First-principles data

Formula  Space group  System  Theory  Remark  Result
H⁺-coupled one-electron reduction of aqueous [VO<sub>2</sub>F<sub>3</sub>]²⁻ to [VOF<sub>3</sub>(OH)]²⁻  -  -  LC-ωPBE-D3(BJ)/SMD//B3LYP-D4 with no outer waters  the same calculation in ωB97M-V/SMD missed its lab check; the method's mean absolute error on like measurements is 0.44 V  E° vs SHE 0.91 V
substitutional Mg on the Ni site in amorphous Ni<sub>60</sub>Nb<sub>40</sub>  -  sample mean, one value per site  RPBE on r²SCAN geometries  not checked against measurements; a learned potential made the glass; only 2 sites gave a value  substitutional formation energy referenced to bulk Mg and bulk Ni 1.29 eV
interstitial O near the interface of HfO2 on GaN(0001)  -  3.5 Å into the amorphous HfO2 from interface 1, the Ga face, (0001), of GaN against HfO2, bonded to 3 Hf + 1 O at charge 0, bonded to 4 Hf at charge -2  HSE06  one site in one model; this method missed its lab check  isotropic 17O hyperfine splitting constant of the atom bearing the most spin density, in the -1 charge state -95.9 MHz
amorphous InGaZnO_x (In/Ga/Zn molar ratio 1/2/1)  -  Zn atom (bonded to 6 O; to 5 O without the defect; 2.33 Å from the defect) at interstitial H (charge -1; as a hydroxyl; nearest metals Zn at 2.3 Å, Zn at 2.4 Å, Zn at 2.6 Å, Ga at 2.8 Å and Ga at 3.5 Å)  r2SCAN  not checked against measurements; a learned potential made the glass; metals trap two of the electrons, and in HSE06 such forms are almost never as stable as charge +1; includes a lasting rearrangement of the glass; without the cell's charged background, about 0.2 eV higher per unit of positive charge; with the core hole its sign may differ  initial-state Zn 1s core-level binding energy shift relative to the Zn average in the defect-free film -0.34 eV; Zn 1s binding energy shift without final-state effects, relative to the same atom in the absence of the defect -0.75 eV
clean (111)-oriented copper surface  -  one impact of a neutral 50 eV Ar atom, θ<sub>i</sub> = 75° from the normal, impact parameters b<sub>1</sub> = 1.76 Å and b<sub>2</sub> = 1.16 Å (both top-layer Cu), T<sub>s</sub> = 0 K, depth = 0 at the topmost host atom, negative above  r²SCAN molecular dynamics  one trajectory, not a mean  projectile d<sub>NN</sub> (t = 145.6 fs) 4.38 Å
C on Ga's site with added H near the interface of Al2O3 on GaN(0001)  -  depth 1.3 Å in the GaN, Ga-polar (0001) face against Al<sub>2</sub>O<sub>3</sub>, interface 1  HSE06  one site in one model; includes a wider rearrangement of the stack; the passivant doesn't stay bonded at the defect; not checked against measurements  energy gain on capture of a free H atom (positive if bound) without change of the charge state -2 3.94 eV
cubic cobalt disilicide (CoSi<sub>2</sub>)  Fm-3m  randomly distributed In_Si substitutional defects, mean over directions with stationary atoms, defect-to-lattice-site ratio 12.1:100, or 18% of the silicon positions  PBEsol + Kubo-Greenwood  -  residual (zero-temperature) resistivity 77.2 uOhm cm; concentration-normalised residual resistivity of the defects 6.4 μΩ cm per % of sites
hydroxyl-covered monoclinic HfO<sub>2</sub>(-111) with OH densities of 2.3 nm⁻² (terminal) and 2.3 nm⁻² (bridging)  -  surface Hf atom (bonded to 6 O, and to O of the adsorbate; 1.8 Å below the adsorbate-free surface's top heavy atom) beside the adsorbed product of the step O-Ta(NtBu)(NEt2)2* + H2O → O-Ta(NtBu)(NEt2)(OH)* + HNEt2 (earlier: Ta(NtBu)(NEt2)3 binds at O-H and loses NEt2 as HNEt2), adsorbed at a surface density of 0.76 × 10¹⁴ per cm²  r²SCAN ΔSCF on r²SCAN+rVV10 geometries  its lab check passed, but had no case like this; its calibration, in a metal, may not carry over; the product may have lower forms; less sure for a transition metal in a compound  binding energy E<sub>b</sub> of the hafnium 4f7/2 level with respect to the vacuum level of the surface without adsorbates (calibrated to one measured line) 21.42 eV
glassy Ga<sub>2</sub>O<sub>3</sub>  -  Ga atom (with a share of the trapped electrons; neighbours O at 1.95, 1.97 and 2.05 Å; nearest metal Ga at 2.46 Å; 1.43 Å from the defect) at an O vacancy (charge 0; the missing O was bonded to 3 Ga; nearest metals Ga at 1.4 Å, Ga at 1.5 Å, Ga at 2.8 Å, Ga at 3.2 Å and Ga at 3.3 Å)  r2SCAN  a learned potential made the glass  change in atomic-sphere s occupancy Δn<sub>s</sub> (same atom, with the defect minus without) 0.18
the reaction SiHF2* → SiF2* + H* on Ir(100)  -  -  r²SCAN+rVV10//rev-vdW-DF2  the same calculation in rev-vdW-DF2 missed its lab check; the saddle is mainly another motion than the bond's breaking  activation barrier relative to the adsorbed reactant 0.02 eV
a-In-Zn-O (cation ratio In:Zn = 1:5)  -  Zn atom (bonded to 4 O; 3.50 Å from the defect) at an O vacancy (charge +2; the missing O was bonded to 2 In and 2 Zn; nearest metals In at 2.2 Å, Zn at 2.2 Å, In at 2.4 Å, Zn at 2.5 Å and Zn at 3.2 Å)  r2SCAN  such values missed their lab check; a learned potential made the glass; the structure isn't a minimum in HSE06  ⁶⁷Zn quadrupole coupling constant (C_Q) 33.3 MHz; η (EFG) 0.25
amorphous InGaZnO_x (In/Ga/Zn molar ratio 4/1/1)  -  In atom (bonded to 5 O; to 6 O without the defect; 2.54 Å from the defect) at an O vacancy (charge +2; the missing O was bonded to 3 In; nearest metals In at 2.3 Å, In at 2.5 Å, In at 2.8 Å, In at 3.0 Å and In at 3.1 Å)  LAK on r²SCAN geometries  such values missed their lab check, which had only other elements; a learned potential made the glass  ¹¹⁵In quadrupolar coupling constant C_Q 125 MHz
β-Si<sub>3</sub>N<sub>4</sub> (0001) surface without adsorbates  -  surface Si atom (bonded to 3 N, and to C of the adsorbate; 0.2 Å below the adsorbate-free surface's top heavy atom) beside intact adsorbed AlMe2(OiPr), adsorbed at a surface density of 0.67 × 10¹⁴ per cm²  HSE06 ΔSCF on r²SCAN+rVV10 geometries  its lab check passed, but had no case like this; the surface is metastable, as it has a lower form; at best metastable, as a reacted form is lower  binding energy E<sub>b</sub> of the silicon 2p3/2 level with respect to the vacuum level of the surface without adsorbates (calibrated to one measured line) 106.47 eV; Si 2p3/2 chemical shift referenced to the substrate's own Si 2p3/2 line -0.35 eV
five-coordinate site of GaF<sub>3</sub>(01-12)  -  ligand transfer F* + BBr3 → Br* + BFBr2, which hands Br to a top Ga atom (originally bonded to 5 F), cell area 2.01 nm²  RPBE//r²SCAN+rVV10  not checked against measurements  energy of the deepest well located, relative to the separated reactants -0.93 eV; reaction energy from the deepest bound state found to the separated products 0.10 eV
cubic Mo<sub>3</sub>Al  Pm-3n  Sn diffusing by the vacancy mechanism, Mo-site species + V_Mo pair, chemical-potential range cut off by elemental precipitation or spontaneous vacancies, stability against other compounds not imposed  PBEsol on r²SCAN geometries  the same calculation in r2SCAN missed its lab check; an upper bound; diffusion in real samples may be far faster  diffusion activation energy at the equilibrium vacancy concentration under Mo-rich conditions 5.81 eV; diffusion activation energy at the equilibrium vacancy concentration under Al-rich conditions 5.49 eV
gaseous Ru(PhEt)(chd)  -  name: (1,3-cyclohexadiene)(ethylbenzene)ruthenium  G0W0@ωB97X-D3(BJ)//ωB97X-D3(BJ)  not checked against measurements  BE of occupied level 1 (levels counted from the highest, degeneracies grouped) 6.8 eV; BE of occupied level 2 (levels counted from the highest, degeneracies grouped) 7.0 eV; BE of occupied level 3 (levels counted from the highest, degeneracies grouped) 7.6 eV; BE of occupied level 4 (levels counted from the highest, degeneracies grouped) 7.7 eV; BE of occupied level 5 (levels counted from the highest, degeneracies grouped) 8.2 eV; BE of occupied level 6 (levels counted from the highest, degeneracies grouped) 10.2 eV
the third transition state in the aqueous cleavage of the Si-N bond of Si(NH2)2(OH)-NHSiH3 (a cluster model of silicon nitride) by HF2⁻  -  1 further explicit water, etchant at 1 mol/L, associative path; at this point: H transfer  B3LYP-D4/C-PCM  -  silicon–nitrogen separation along the bond to the leaving group 1.846 Å; unsigned wavenumber of the imaginary mode 306 cm⁻¹
gas-phase ligand-exchange reaction SiH(CH<sub>3</sub>)<sub>3</sub> + GeH<sub>4</sub> → SiH<sub>2</sub>(CH<sub>3</sub>)<sub>2</sub> + GeH<sub>3</sub>CH<sub>3</sub>  -  -  PBE0-D3(BJ)//ωB97X-D3(BJ)  not checked against measurements  Δ‡H at 298 K (singlet PES, referenced to separated reactants) 308.1 kJ mol⁻¹
a-Ga-Zn-O (cation ratio Ga:Zn = 1:2)  -  O atom (of a hydroxyl; neighbours Zn at 1.96 Å (which has 4 O), Zn at 2.02 Å (4 O), Zn at 2.27 Å (4 O); H at 0.990 Å; 0.99 Å from the defect) at interstitial H (charge +1; as a hydroxyl; nearest metals Zn at 2.3 Å, Zn at 2.5 Å, Ga at 2.6 Å, Zn at 2.8 Å and Ga at 2.9 Å)  r²SCAN with a full core hole  such values missed their lab check; a learned potential made the glass; includes a lasting rearrangement of the glass  O K-edge absorption onset shift relative to the same atom without the defect 1.53 eV; ΔE<sub>centroid</sub> (O K-edge XAS, relative to the same atom without the defect) 0.55 eV
cubic carbon (C)  Fd-3m  substitutional Al neighboring substitutional Al (Al<sub>C</sub>–Al<sub>C</sub>), charge +1, spin 1/2, about Cs symmetry, nucleus: C with 3 C at 1.50 to 1.51 Å and 1 Al at 1.94 Å, with the most spin  PBEsol on HSE06 geometries  -  ¹³C Fermi contact term a 41.9 MHz; axial component b of the carbon-13 hyperfine tensor (A∥ = a + 2b) 30.1 MHz; net unpaired spin inside the atomic Voronoi polyhedron 0.255 electrons
hydroxylated α-Al<sub>2</sub>O<sub>3</sub> (0001) with terminal and bridging OH densities of 5.1 and 5.1 nm⁻² respectively  -  reaction O-H* + ZnEt2 → O-ZnEt* + C2H6 (first ligand exchange), simulation cell of area 1.37 nm²  r²SCAN+rVV10  -  E<sub>HOMO</sub> (slab, vs. vacuum, before reaction) -7.48 eV; lowest unoccupied energy level of the starting slab with respect to vacuum -1.76 eV; surface-normal dipole of the simulation cell at the TS minus that of the surface before reaction (positive outwards) 0.37 e Å
BN  F-43m  Be on B's site next to C on N's site, charge -1, spin 1/2, about C3v symmetry, nucleus: B with 4 N at 1.53 to 1.58 Å, 4.08 Å from the atom with the most spin, mean of 3 alike  r²SCAN on HSE06 geometries  -  ¹¹B quadrupolar coupling constant C<sub>Q</sub> -0.43 MHz; net unpaired spin inside the atomic Voronoi polyhedron 0.006 electrons
wurtzite aluminum nitride  -  Ti on the Al site (Ti<sub>Al</sub>), charge 0, spin 1/2, about Cs symmetry, nucleus: N with 3 Al at 1.87 to 1.90 Å and 1 Ti at 1.96 Å, 1.96 Å from the atom with the most spin  DD-PBE0 on HSE06 geometries  -  ¹⁴N isotropic hyperfine coupling constant -2.84 MHz; ¹⁴N dipolar HFCC A<sub>dip</sub> (A∥ = A<sub>iso</sub> + 2A_dip) -0.35 MHz; C<sub>Q</sub>(¹⁴N) -0.85 MHz; net unpaired spin inside the atomic Voronoi polyhedron 0.002 electrons
Si–O scission in Si(OH)<sub>3</sub>-OH(aq) by F⁻(aq)  -  explicit solvation by 4 further H2O, 1 mol dm⁻³ etchant, by an associative mechanism  ωB97M-V/SMD//B3LYP-D4  this method missed its lab check  electronic energy of the reactant complex relative to the isolated reactants -62.1 kJ mol⁻¹; ΔE‡_el (separated reactants → TS1, Si-F bond formation) -34.9 kJ mol⁻¹; electronic energy of the adduct intermediate relative to the separated reactants -56.1 kJ mol⁻¹; electronic energy ΔE<sub>el</sub> of the second TS (H transfer with rupture of the Si–O bond) referenced to the infinitely separated reactants 3.9 kJ mol⁻¹; electronic energy ΔE of the product complex referenced to the free reactants -46.6 kJ mol⁻¹
α-quartz germanium dioxide  -  Y on the Ge site neighboring F on the O site (Y<sub>Ge</sub>–F<sub>O</sub>), charge -1, spin 1/2, about C1 symmetry, nucleus: F with 1 Y at 2.16 Å and 1 Ge at 2.17 Å, part of the defect, 2.17 Å from the atom with the most spin  HSE06  this charge is never the stable one; in a test radical the isotropic part was over 25% off the all-electron value  isotropic ¹⁹F hyperfine coupling constant 596 MHz; ¹⁹F dipolar hyperfine coupling T (A∥ = A<sub>iso</sub> + 2T) 214 MHz
lone Mg ad-atom on Pt(100)  -  -  PBEsol  the same calculation in r2SCAN+rVV10 missed its lab check on barriers  minimum activation energy for surface diffusion by hopping 0.763 eV; energy barrier for the exchange mechanism with a surface atom 1.104 eV
subsurface interstitial N beneath the Mo/Si-terminated tetragonal MoSi<sub>2</sub>(110) surface  -  1.9 N/nm², most stable site at a depth of 2.15–4.3 Å  rev-vdW-DF2  this method missed its lab check on pure metals  incorporation energy of N with μ_N = E(NH<sub>3</sub>) − 3/2 E(H<sub>2</sub>) (gas-phase molecules, negative when exothermic) 3.19 eV; energy relative to the N adatom 3.63 eV
reaction Si(OH)<sub>3</sub>-SiF<sub>3</sub> + H2O (Si-Si cleavage, aqueous, Si cluster model)  -  3 additional explicit water molecules, pure water, associative mechanism  r²SCAN-D4/SMD//B3LYP-D4  this method missed its lab check  G(reactant complex) − G(separated reactants) at 25 °C -2.2 kJ mol⁻¹; free energy of the Si–O bond-forming transition state TS1 relative to the isolated reactants at 25 °C 32.9 kJ mol⁻¹; G<sub>rel</sub> of the 1st intermediate (adduct, T = 25 °C, referenced to separated reactants) 29.8 kJ mol⁻¹; free energy of the second transition state (Si–Si bond breaking with hydrogen transfer) with respect to the isolated reactants at 25 °C 58.4 kJ mol⁻¹; relative Gibbs energy ΔG of INT2 (bond cleaved, incoming group bound to the central atom, 25 °C, separated reactants as zero) 19.1 kJ mol⁻¹; Gibbs free energy change at 25 °C from the isolated reactants to the third transition state (transfer of hydrogen) 7.3 kJ mol⁻¹
the reaction SiH4* → SiH3* + H* on Si-terminated TaSi2(10-12) precovered with 6.5 I per nm²  -  1.53 nm² cell  r²SCAN+rVV10//rev-vdW-DF2  not checked against measurements; the surface itself rearranges; an adsorbed state may be short-lived; the layer rearranges into a higher form than its reference, and a lower one may exist; the search may have missed a lower arrangement of the layer  surface reaction energy ΔE, each adsorbate in its own cell 0.80 eV
cubic niobium nitride (NbN)  Fm-3m  uniaxial strain ⊥ (100), zero transverse strain  r2SCAN  in r2SCAN the structure is unstable, or nearly so, even before it's strained  Nb-N bond length (most elongated bond of this type) under a tensile strain of 15% 2.536 Å; Nb-N bond length (most elongated bond of this type) under a tensile strain of 18% 2.603 Å
cubic tantalum (Ta)  Im-3m  interstitial Li diffusion  r2SCAN  not checked against measurements  solution energy at the highest saddle point, relative to bulk Li 3.98 eV
cubic molybdenum (Mo)  Im-3m  Cl–Cl solute pair (both atoms on Mo lattice sites), supercell size: 108 sites  r2SCAN  not checked against measurements; the two sharing one site, which wasn't tried, may be lower; only an order of magnitude, with no vibrational entropy  log10 of the equilibrium association constant K = [XY]/([X][Y]) in dilute solution at 100 °C (pair and free-solute concentrations per host atom) 15.0; log10 of the equilibrium association constant K = [XY]/([X][Y]) in dilute solution at 400 °C (pair and free-solute concentrations per host atom) 8.4